Calculated properties

MgAu3In2 (P-3m1) by r²SCAN → density of states within about 0.2 eV of the Fermi level 0.287 states/eV per atom, Drude plasma energy (mean over directions) 7.975 eV, Drude plasma energy (in the basal plane) 7.860 eV, Drude plasma energy (along c) 8.199 eV, resistivity times mean free path, ρλ (mean over directions) 10.02 10⁻¹⁶ Ω m², resistivity times mean free path, ρλ (in the basal plane) 10.46 10⁻¹⁶ Ω m²